Calculated properties

Q: What does r2SCAN+rVV10 give for a sheet of MnRhCl6 (C2) (2 layers)?
A: The electron affinity (EA) is 6.50 eV.

Q: What does N12-SX give for the (11-20) MgBe2Zn2S5 surface (#160) (5.5-Å-thick slab)?
A: The electron affinity (EA) is 3.09 eV.